{"compound": "NbVC", "space_group": "No. 156", "system": "neutral vanadium-on-Nb antisite, pure-element reservoirs, 27-atom supercell", "method": "DFT-PBEsol", "formation energy [eV]": 0.09}
{"compound": "BiSbS3", "space_group": "No. 8", "system": "freestanding sheet, 1-layer-thick film", "method": "PBE+D3(BJ)", "cleavage energy [J/m2]": 0.34}